First-principles data

When the L10 MnGa(101) surface (10.9 Å film) is calculated with DFT (PBEsol), the work function is 4.49 eV.